First-principles data

compound	system	theory	remark	participation of the named motion in the band [%]
β-Si3N4(0001) with 6.0 NH2 and 6.0 NH per nm²	band of the rock of NH2 bonded to Si (the 3rd highest in wavenumber of 3 such; one mode per cell) at the reacting site after the step N-H* + Hf(NMe2)4 → N-Hf(NMe2)3* + HNMe2, 1.5 nm² cell	r2SCAN+rVV10	the product may have lower forms	61
α-Al₂O₃(0001) surface without adsorbates	band of the rock of CH3 bonded to Si (the higher in wavenumber of 2 such; 2 modes per cell) at the reacting site after the step SiMe2(NMe2)2 → SiMe2(NMe2)* + NMe2*, 1.4 nm² surface cell	r2SCAN+rVV10	other bonds also changed, which the equation doesn't show; the product may have lower forms	76
bare α-quartz SiO₂(0001), closed by siloxane bridges	band of the symmetric Si-C stretch of CH3 bonded to Si (mixed with the motion of the slab's own bonds; one mode per cell) at the reacting site after the step SiMe3(NMe2) → SiMe3* + NMe2*, 1.4 nm² surface cell	r2SCAN+rVV10	the product may have lower forms; less sure, as it couples to atoms that were held	68